According to HSE06, InGa2N2As in Imm2 has a D(E) averaged from about 0.4 eV below to about 0.4 eV above EF of 0.070 states/eV per atom. At the HSE06 level, Pd9AlIn2 in Immm (+1.6% isotropic strain within the (001) plane) shows a D(E) averaged from about 0.4 eV below to about 0.4 eV above EF of 0.286 states/eV per atom, a strain energy Es of 3.948 meV atom⁻¹ and an average in-plane stress (tensile positive) of 2.250 GPa. At the r²SCAN level, In3Au3AlAs7 in R3m (in the unit cell of In3Ga3AlAs7) shows a D(E) averaged from about 0.4 eV below to about 0.4 eV above EF of 0.432 states/eV per atom. At the HSE06 level, RuPt2 in C2/m shows a D(E) averaged from about 0.4 eV below to about 0.4 eV above EF of 0.847 states/eV per atom. At the rVV10 level, FeCoS2 in P-4m2 shows a D(E) averaged from about 0.4 eV below to about 0.4 eV above EF of 0.623 states/eV per atom, a highest Gamma-point phonon wavenumber of the calculated cell of 398.1 cm⁻¹ and an excess enthalpy over a mechanical mixture of P4/nmm FeS and P4/nmm CoS of -36.00 meV atom⁻¹. At the LDA level, Ti2WMoS2Se6 in Pmm2 (+1% isotropic strain within the (010) plane) shows a D(E) averaged from about 0.4 eV below to about 0.4 eV above EF of 0.595 states/eV per atom. According to rVV10, Mo5S2Se6Te2 in P3m1 (in the unit cell of Hf5S2Se6Te2) (remark: doubtful) has a D(E) averaged from about 0.4 eV below to about 0.4 eV above EF of 0.857 states/eV per atom and a spin polarization near the Fermi level of 40.32 %. At the TM level, Y6Sb3Te2Se in C2/m shows a D(E) averaged from about 0.4 eV below to about 0.4 eV above EF of 0.383 states/eV per atom. According to HSE06, Pb3W2N6 in I4/mmm has a D(E) averaged from about 0.4 eV below to about 0.4 eV above EF of 0.068 states/eV per atom. According to r²SCAN, SiGe in I2_13 (in the unit cell of SiSn) has a D(E) averaged from about 0.4 eV below to about 0.4 eV above EF of 0.136 states/eV per atom. At the r²SCAN level, IrRhPt10 in I4/mmm (at 3 gigapascals) shows a D(E) averaged from about 0.4 eV below to about 0.4 eV above EF of 1.407 states/eV per atom. According to mBEEF, Cu2ZnSnSe3S in Cm has a D(E) averaged from about 0.4 eV below to about 0.4 eV above EF of 0.183 states/eV per atom. According to mBEEF, Ba3GeSn2O9 in P-3m1 (in the unit cell of Ba3PbSn2O9) has a D(E) averaged from about 0.4 eV below to about 0.4 eV above EF of 0.301 states/eV per atom. According to vdW-DF-cx, ScMnGe in P-62m has a D(E) averaged from about 0.4 eV below to about 0.4 eV above EF of 0.919 states/eV per atom, a spin polarization near the Fermi level of -28.76 % and a maximum spin magnetic moment on a single atom of 2.935 μB. At the optB86b-vdW level, A15 Ti3Pd shows a D(E) averaged from about 0.4 eV below to about 0.4 eV above EF of 1.339 states/eV per atom. At the r2SCAN+SOC level, La3YIn2Se3S3 in Cm shows a D(E) averaged from about 0.4 eV below to about 0.4 eV above EF of 0.447 states/eV per atom.